compound & case & theory & average Bader charge of 2 Mg atoms 3.8 Å from the defect center [e] & QTAIM charge of a single Mg atom 4.3 Å away from the defect centre [e] & average Bader charge of 2 Mg atoms 4.5 Å from the defect center [e] & average Bader charge of 2 Mg atoms 5.3 Å from the defect center [e] \\
\hline
MgO & (V$_{\mathrm{Mg}}$–Al$_{\mathrm{Mg}}$) defect complex, charge state -1 & r2SCAN meta-GGA & 1.67 & 1.67 & 1.66 & 1.66 \\